Simulation summary

When HfNbC2 (space group R-3m) is calculated with DFT (PBE), the near-Fermi-level density of states (DOS, window half-width ≈ 0.4 eV) is 0.308 states/eV per atom.
When BiCoTi (space group F-43m) is calculated with r2SCAN meta-GGA, the lattice parameter along the a axis is 5.989 Å, the ρ_calc is 9.765 g/cm3, the avg. NN distance rNN is 2.593 Å and the minimum distance between any two atoms is 2.593 Å.
We ran DFT (PBE) on ZnMgSe₂(110) (space group P4/mmm) (8.2 Å film) and found that its avg. NN distance rNN is 2.647 Å, its separation of the film's two opposite outermost atomic planes is 5.702 Å and its minimum distance between any two atoms is 2.545 Å.
When substitutional Sb on the Ge site (SbGe) in Ti₄Si₃Ge (space group Fmmm) (1 in 4) is calculated with PET-OMat-S (machine-learned potential), the substitutional energy is 0.86 eV.